Calculated properties

At the CCSD(T) with measured sublimation enthalpies level, the reaction Ru(C2H5)Cp(CO)2(g) + 2 HCHO(g) → Ru(s) + 7/2 C2H2(g) + 4 CO(g) + 7/2 H2(g) shows a heat of reaction at 298 K (ΔH) of 8.29 eV.

At the ωB97M-V with measured sublimation enthalpies and rev-vdW-DF2's formation energy of the solid level, the reaction TiCpCl3(g) + 2 SiCl4(g) + 8 H2(g) → TiSi2(s) + 5/2 C2H4(g) + 11 HCl(g) (remark: this method missed its lab check) shows a heat of reaction at 298 K (ΔH) of 8.30 eV.

According to ωB97M(2) with measured sublimation enthalpies and rev-vdW-DF2's formation energy of the solid, the reaction RhH(PF3)4(g) + AlCl3(g) + H2(g) → RhAl(s) + 4 PF3(g) + 3 HCl(g) (remark: the same calculation in ωB97M-V missed its lab check) has a heat of reaction at 298 K (ΔH) of 3.10 eV.

According to ωB97M-V with measured sublimation enthalpies, the reaction MoCl4(g) + 4 Al(CH3)3(g) → Mo(s) + 4 Al(CH3)2Cl(g) + 2 C2H6(g) (remark: this method missed its lab check) has a heat of reaction at 298 K (ΔH) of -6.37 eV.

At the ωB97M-V with measured sublimation enthalpies level, the reaction Ir(MeCp)(cod)(g) + 9/2 CH3OH(g) → Ir(s) + 7 C2H4(g) + 9/2 HCHO(g) (cod: 1,5-cyclooctadiene) (remark: this method missed its lab check) shows a heat of reaction at 298 K (ΔH) of 6.42 eV.

At the CCSD(T) with measured sublimation enthalpies and rev-vdW-DF2's formation energy of the solid level, the reaction 3 Ir(CH2CHCH2)(CO)3(g) + SiH2Cl2(g) → Ir3Si(s) + 3/2 CH3CHCH2(g) + 3/2 CH2CCH2(g) + 9 CO(g) + 2 HCl(g) shows a heat of reaction at 298 K (ΔH) of 4.79 eV.

According to ωB97M(2) with measured sublimation enthalpies and rev-vdW-DF2's formation energy of the solid, the reaction Ru(tmm)(CO)3(g) + AlCl3(g) + 1/2 H2(g) → RuAl(s) + 2 C2H2(g) + 3 CO(g) + 3 HCl(g) (tmm: trimethylenemethane) (remark: the same calculation in ωB97M-V missed its lab check) has a heat of reaction at 298 K (ΔH) of 7.75 eV.

At the ωB97M(2) with measured sublimation enthalpies and rev-vdW-DF2's formation energy of the solid level, the reaction TaI5(g) + 14 AlH(CH3)2(g) → Al3Ta(s) + 15/2 Al(CH3)3(g) + 2 Al(CH3)2I(g) + 3/2 Al(CH3)I2(g) + 7 H2(g) (remark: the same calculation in ωB97M-V missed its lab check) shows a heat of reaction at 298 K (ΔH) of -9.05 eV.